Simulation summary

[PET-OMat-S+D3(BJ) (machine-learned potential)] C₄H₃N₃ in Pc, under 1.5 GPa pressure (remark: without LO-TO splitting): maximum zone-center phonon frequency (no LO-TO splitting) = 3202 1/cm
[PET-OMAD-S (machine-learned potential)] Sn2InN in R3m (remark: without LO-TO splitting): maximum zone-center phonon frequency (no LO-TO splitting) = 271 1/cm
[MACE-MPA-0 (machine-learned potential)] MgMnIrPt in F-43m (remark: not the ground state; without LO-TO splitting): maximum zone-center phonon frequency (no LO-TO splitting) = 328 1/cm
[PBEsol] CrZn12 in Im-3 (remark: not the ground state; without LO-TO splitting): maximum zone-center phonon frequency (no LO-TO splitting) = 255 1/cm
[SevenNet-0 (machine-learned potential)] CoNiRu in P3m1 (remark: without LO-TO splitting): maximum zone-center phonon frequency (no LO-TO splitting) = 308 1/cm
[PBEsol] TaRh₃Co₃Al in Amm2 (remark: without LO-TO splitting): maximum zone-center phonon frequency (no LO-TO splitting) = 323 1/cm
[r²SCAN] TlUF₆ in R-3 (remark: doubtful; without LO-TO splitting): maximum zone-center phonon frequency (no LO-TO splitting) = 591 1/cm
[PET-OMat-S (machine-learned potential)] CdSbP in C2 (remark: without LO-TO splitting): maximum zone-center phonon frequency (no LO-TO splitting) = 413 1/cm
[MACE-MPA-0 (machine-learned potential)] UFe2P2 in P4/nmm (remark: without LO-TO splitting): maximum zone-center phonon frequency (no LO-TO splitting) = 362 1/cm
[EAM (force field)] Co3Ni2 in R-3m (remark: without LO-TO splitting): maximum zone-center phonon frequency (no LO-TO splitting) = 302 1/cm
[PET-OMAD-S (machine-learned potential)] Ti₂BiSb₃ in Fmm2 (remark: without LO-TO splitting): maximum zone-center phonon frequency (no LO-TO splitting) = 258 1/cm
[PBEsol] Rh2Ga2Sn in P-3m1 (remark: without LO-TO splitting): maximum zone-center phonon frequency (no LO-TO splitting) = 238 1/cm